crystal & space group & theory & result \\
\hline
AgSe2O5 & Pbcn & DFT-r2SCAN & EFG tensor eigenvalue Vzz for Ag 13.7 ×10²¹ V/m²; EFG asymmetry parameter η at the Ag site 0.07; EFG tensor eigenvalue Vzz for Se -36.8 ×10²¹ V/m²; EFG asymmetry parameter η at the Se site 0.46 \\
Nb6PtSb & Pm-3, No. 200 & DFT-r2SCAN & EFG tensor eigenvalue Vzz for Nb -6.68 ×10²¹ V/m²; EFG asymmetry parameter η at the Nb site 0.35; magnitude of the Nb quadrupole coupling constant 51.7 MHz; position of the highest-frequency peak in the niobium NQR spectrum 8.52 MHz; EFG tensor eigenvalue Vzz for Pt 0.00 ×10²¹ V/m²; EFG tensor eigenvalue Vzz for Sb 0.00 ×10²¹ V/m² \\
RbCeSe2 & P6_3/mmc, No. 194 & r2SCAN+rVV10 & formation energy per atom -2.01 eV atom⁻¹ \\
Sc2ZnGa3 & P3m1, No. 156 & DFT-r2SCAN & EFG tensor eigenvalue Vzz for Zn 3.94 ×10²¹ V/m²; EFG asymmetry parameter η at the Zn site 0.00; magnitude of the Zn quadrupole coupling constant 11.6 MHz; position of the highest-frequency peak in the zinc NQR spectrum 3.49 MHz \\